Calculated properties

| Formula | Space group | System | Theory | Remark | Result |
|---|---|---|---|---|---|
| hexagonal YNi₃Zn₂ | P6/mmm | - | HISS | - | computed band gap E_g 0.00 eV |
| trigonal Pt₃Ag₂ | P3̄m1 | - | WC | - | computed band gap E_g 0.00 eV |
| cubic Y₂CuIn | Fm3̄m | - | PET-OMAD-S (machine-learned potential) | - | mean atomic volume 23.3 Å^3/atom |
| monoclinic K₃NaSiCN₄ | Cm | - | PBEsol | - | E_f -0.28 eV atom⁻¹ |
| monoclinic TiGeN₂O | Cc | - | r²SCAN | - | mean atomic volume 15.4 Å^3/atom |
| trigonal ZrTiNbN₃ | P312 | - | r²SCAN | - | mean atomic volume 11.1 Å^3/atom |
| hexagonal TaSnSe₂ | P6̄m2 | -2.25% [11̄00] uniaxial strain, lateral dimensions fixed | MACE-MPA-0 (machine-learned potential) | - | E_strained − E_unstrained 4.456 meV per atom; uniaxial stress (tension positive) -2.662 GPa |
| triclinic AgZn₃InSe₅ | P1 | with the lattice vectors of AgZn₃InS₅ | PBEsol | doubtful | orientationally averaged refractive index in the long-wavelength limit 2.870 |
| hexagonal TaTiC₂ | P6̄m2 | - | HISS | - | electronic DOS in a window of about ±0.4 eV centered on the Fermi energy 0.239 states/eV per atom |
| 1T-MnSe₂ | P3̄m1 | - | rVV10 | - | frequency of the lowest Γ-point optical mode (negative values denote imaginary frequencies) 135.4 1/cm |
| tetragonal ordered AlAs₀.₈Sb₀.₂ | I4̄ | under uniaxial strain of +0.8% in the [001] direction | DD-RSH-CAM | - | computed lowest direct band-gap energy E_dir 2.357 eV |
| monoclinic Ta₅Ni | C2/m | - | PET-OMat-S (machine-learned potential) | - | frequency of the lowest Γ-point optical mode (negative values denote imaginary frequencies) 98.51 1/cm |
| Zn2Sn | Fm-3m | - | LDA | - | mean atomic volume 20.2 Å^3/atom |
| Au5Sn | C2/m | - | PBEsol | - | frequency of the lowest Γ-point optical mode (negative values denote imaginary frequencies) 39.01 1/cm |
| rhombohedral Lu₂GaTe | R3̄m | - | HISS | - | computed band gap E_g 0.00 eV |
| Ti6Sn2O | P-3m1 | - | r²SCAN | - | mean atomic volume 16.0 Å^3/atom |